Simulation summary

## NbSbTc2 [Fm-3m]
r2SCAN+rVV10 results
magnetic moment per atom: 0.0 Bohr magnetons per atom

## Ge4MnNi6Si2 [P6/mmm]
r2SCAN results
ΔE_f: -0.3 eV/atom